Computed values

When K$_{8}$Cr$_{4}$UO$_{24}$N$_{2}$ [P$\bar{1}$] is calculated with r2SCAN meta-GGA, the K$_{0}$ is 26 GPa. We ran r2SCAN meta-GGA on Zr4TiN5 [I4/m] and found that its ρλ figure of merit along the worst transport axis is 8.04 ×10⁻¹⁶ Ω m². We ran r2SCAN meta-GGA on palladium platinum germanide (PdPt$_{3}$Ge$_{2}$) [Pmc2$_{1}$] and found that its Pt–Ge nearest-neighbor distance is 2.40 Å and its Pd–Ge nearest-neighbor distance is 2.53 Å. We ran r2SCAN meta-GGA on palladium phosphide (Pd$_{15}$P$_{2}$) [R$\bar{3}$] and found that its interband contribution to ε$_{2}$ at 0.5 eV is 77, its interband contribution to ε$_{2}$ at 0.75 eV is 55, its interband contribution to ε$_{2}$ at 1 eV is 44, its interband contribution to ε$_{2}$ at 1.25 eV is 38, its interband contribution to ε$_{2}$ at 1.5 eV is 33 and its interband contribution to ε$_{2}$ at 2 eV is 22. When cesium calcium zinc fluoride (Cs$_{2}$CaZn$_{3}$F$_{12}$) [R$\bar{3}$m] is calculated with r2SCAN meta-GGA, the EFG tensor eigenvalue V$_{zz}$ for Cs is -0.85 ×10²¹ V/m², the EFG asymmetry parameter η at the Cs site is 0.00, the modulus of the cesium nuclear quadrupole coupling e²Qq/h is 0.070 MHz, the highest Cs NQR frequency is 0.015 MHz, the EFG tensor eigenvalue V$_{zz}$ for Ca is 2.93 ×10²¹ V/m² and the EFG asymmetry parameter η at the Ca site is 0.00. We ran r2SCAN+U+rVV10 on magnesium nickel cobalt oxide (MgNiCo$_{5}$O$_{12}$) [P1] and found that its elastic stiffness C24 is 0.5 GPa, its elastic stiffness C25 is 3.0 GPa, its elastic stiffness C26 is -0.4 GPa, its elastic stiffness C34 is 0.2 GPa, its elastic stiffness C35 is -0.2 GPa and its elastic stiffness C36 is -0.1 GPa. We ran r2SCAN meta-GGA on RhPdSn$_{6}$ intermetallic [C2/m] and found that its density of states at the Fermi energy including spin-orbit interaction is 0.28 per eV per atom. We ran r2SCAN meta-GGA on FeRh$_{3}$ intermetallic [Cmmm] and found that its total magnetic moment per atom is 0.00 μ_B/atom. When ordered Hf$_{2}$In$_{0.5}$Ga$_{0.5}$C [P$\bar{6}$m2] is calculated with r2SCAN meta-GGA, the perceptual lightness L* is 75, the CIE 1976 a* coordinate is 2, the b* coordinate in CIELAB colour space is 3 and the colour coordinate C* (CIELAB) is 4. When Cu2F3 [Imm2] is calculated with r2SCAN meta-GGA, the elastic stiffness C44 is 5.2 GPa, the elastic stiffness C55 is 15.6 GPa and the elastic stiffness C66 is 14.3 GPa. When bismuth magnesium iron oxide (Bi$_{2}$MgFeO$_{6}$) [R3] is calculated with r2SCAN+U, the elastic stiffness C11 is 232 GPa, the elastic stiffness C12 is 115 GPa, the elastic stiffness C13 is 61.0 GPa, the elastic stiffness C33 is 154 GPa, the elastic stiffness C44 is 58.9 GPa and the elastic stiffness C14 is 7.1 GPa. We ran r2SCAN meta-GGA on hafnium zinc carbide (Hf$_{4}$ZnC$_{2}$) [Cmcm] and found that its average imaginary part of the interband relative permittivity (800–2500 nm) is 25.